Calculated properties

bare, unpassivated (110) NiAl, surface Ni atom (bonded to 6 Al and 4 Ni, and to I of the adsorbate; 0.1 Å below the adsorbate-free surface's top heavy atom; one of 2 alike) beside intact adsorbed SiH2I2, adsorbate coverage of 1.08 per nm²
functional: r²SCAN+rVV10
remark: partly dissociated, with a bond stretched by over 18%
min. Ni-Al bond distance: 2.41 Å
longest Ni–Al bond length: 2.55 Å
shortest Ni–Ni bond length: 2.81 Å
longest Ni–Ni bond: 2.95 Å
interatomic distance of the Ni-I bond (substrate to adsorbate): 2.64 Å

surface step CHCHC* + O* → CCHC* + OH* on the (111) face of rhodium
functional: harmonic transition-state theory on RPBE//rev-vdW-DF2
200 °C forward rate constant per site at unit coverages, log10(k/s⁻¹): -1.9
300 °C forward rate constant per site at unit coverages, log10(k/s⁻¹): 0.8
400 °C forward rate constant per site at unit coverages, log10(k/s⁻¹): 2.7
log10 of the reverse rate constant in s⁻¹ at 300 °C, per site at unit coverages: 5.3